Calculations on negative charge carriers (e⁻) in cubic cesium silver bismuth chloride with r2SCAN with spin–orbit coupling yield a thermoelectric power (TEP) at 300 K with doping of 1e+18 per cubic centimetre of -544 μV K⁻¹, a thermoelectric power (TEP) at 300 K with doping of 1e+19 per cubic centimetre of -351 μV K⁻¹, a thermoelectric power (TEP) at 300 K with doping of 1e+20 per cubic centimetre of -182 μV K⁻¹ and a thermoelectric power (TEP) at 300 K with doping of 1e+21 per cubic centimetre of -51 μV K⁻¹. With r2SCAN with spin–orbit coupling, we obtain for hole transport in trigonal CaAl₁₂Si₄O₂₇ in P3̄, no. 147 (remark: The holes are so heavy that they may hop rather than move in bands, which the calculation assumes) a thermoelectric power (TEP) at 300 K with doping of 1e+18 per cubic centimetre of 796 μV K⁻¹, a thermoelectric power (TEP) at 300 K with doping of 1e+19 per cubic centimetre of 598 μV K⁻¹, a thermoelectric power (TEP) at 300 K with doping of 1e+20 per cubic centimetre of 399 μV K⁻¹ and a thermoelectric power (TEP) at 300 K with doping of 1e+21 per cubic centimetre of 200 μV K⁻¹.